ωB97M-V/SMD//B3LYP-D4 run on fourth transition state in the aqueous cleavage of the Si-O bond of SiF3-OTi(OH)3 (a cluster model of a silicate of Ti) by HF2⁻, 3 further explicit waters, etchant at 1 mol/L, associative path; at this point: Si-O breaks finished: Si-O Wiberg bond order (bond to the leaving group) = 0.04, intrinsic atomic orbital charge on the central Si = 2.09 e, intrinsic atomic orbital charge on the leaving O = -0.79 e
ωB97M-V/SMD//B3LYP-D4 run on second intermediate along the pathway by which H3PO4 breaks the Si–O bond of Si(OH)F2-OSiH3 (a cluster representing SiO2) in water, 1 further explicit water, etchant at 1 mol/L, associative path; at this point: adduct finished: Si-O Wiberg bond order (bond to the leaving group) = 0.38, intrinsic atomic orbital charge on the central Si = 2.00 e, intrinsic atomic orbital charge on the leaving O = -0.83 e
ωB97M-V/SMD//B3LYP-D4 run on first intermediate in the aqueous cleavage of the Si-O bond of SiF3-OAl(OH)3⁻ (a cluster model of a silicate of Al) by water (helped by H3PO4), 3 further explicit waters, etchant at 1 mol/L, associative path; at this point: adduct finished: Si-O Wiberg bond order (bond to the leaving group) = 0.75, intrinsic atomic orbital charge on the central Si = 1.96 e, intrinsic atomic orbital charge on the leaving O = -1.04 e
ωB97M-V/SMD//B3LYP-D4 run on the first transition state in the aqueous cleavage of the Si-O bond of Si-OH at a bridgehead of the cage Si(OSiH2O)3SiH (a cluster model of SiO2) by water (helped by H3PO4), 3 further explicit waters, etchant at 1 mol/L, associative path; at this point: Si-O forms finished: Si-O Wiberg bond order (bond to the leaving group) = 0.75, intrinsic atomic orbital charge on the central Si = 1.90 e, intrinsic atomic orbital charge on the leaving O = -0.85 e, Si-O Wiberg bond order (forming bond) = 0.19
ωB97M-V/SMD//B3LYP-D4 run on the second intermediate in the aqueous cleavage of the Si-O bond of Si(OH)3-OAs(OH)2 (a cluster model of arsenic-doped oxide) by HF with HCl, 3 further explicit waters, etchant at 1 mol/L, its parts already together, associative path; at this point: adduct finished: Si-O Wiberg bond order (bond to the leaving group) = 0.55, intrinsic atomic orbital charge on the central Si = 1.93 e, intrinsic atomic orbital charge on the leaving O = -0.80 e, Si-F Wiberg bond order (new bond) = 0.52
ωB97M-V/SMD//B3LYP-D4 run on second transition state in the aqueous cleavage of the Si-O bond of Si(CH3)(OH)2-OSiH3 (a cluster model of a low-k organosilicate) by acid hydrolysis with H3O⁺, 1 further explicit water, etchant at 1 mol/L, associative path; at this point: Si-O breaks and H transfer finished: Si-O Wiberg bond order (bond to the leaving group) = 0.21, intrinsic atomic orbital charge on the central Si = 1.82 e, intrinsic atomic orbital charge on the leaving O = -0.84 e
ωB97M-V/SMD//B3LYP-D4 run on first transition state of Si-O bond breaking in the aqueous etching of SiO2 by H3PO4 (modeled with the Si(OH)3-OSi(OH)2F cluster), 3 further explicit waters, etchant at 1 mol/L, associative path; at this point: Si-O forms and 2 H transfers finished: Si-O Wiberg bond order (bond to the leaving group) = 0.69, intrinsic atomic orbital charge on the central Si = 1.91 e, intrinsic atomic orbital charge on the leaving O = -1.02 e, Si-O Wiberg bond order (forming bond) = 0.25
ωB97M-V/SMD//B3LYP-D4 run on first transition state for acid hydrolysis with H3O⁺ of the SiO2 cluster model Si(OH)3-OSi(OH)2F at its Si-O bond, in water, 3 further explicit waters, etchant at 1 mol/L, associative path; at this point: Si-O forms and H transfer finished: Si-O Wiberg bond order (bond to the leaving group) = 0.70, intrinsic atomic orbital charge on the central Si = 1.94 e, intrinsic atomic orbital charge on the leaving O = -1.02 e, Si-O Wiberg bond order (forming bond) = 0.19
ωB97M-V/SMD//B3LYP-D4 run on second saddle point on the path by which water cleaves the Si–O bond of the SiO2 model compound Si(OH)2F-OSi(OH)3 in aqueous solution, 6 further explicit waters, in pure water, associative path; at this point: H transfer finished: Si-O Wiberg bond order (bond to the leaving group) = 0.58, intrinsic atomic orbital charge on the central Si = 1.93 e, intrinsic atomic orbital charge on the leaving O = -1.04 e